hexagonal Pt2B in P63/mmc, hexagonal (+0.75% equibiaxial strain in (0001)) was studied in PET-OMat-S (machine-learned potential), where its volume per atom equals 13.1 Å3/atom. Within PET-MAD-S 1.6 (machine-learned potential), Li2HgSe in Fm-3m is found to have a volume per atom of 19.4 Å3/atom.